According to HSE06+D3(BJ), the hydrogen interstitial (H_i) in the vicinity of the monolayer MoS2/a-SiO2 interface (0.4 Å deep on the ML MoS2 side of interface 1, +1 charge state bonded to 1 O, -1 charge state bonded to 1 H) (remark: one site in one model; this method missed its lab check) has a Fermi contact coupling of 95Mo at the atom carrying the most spin, charge state 0 of 38.4 MHz.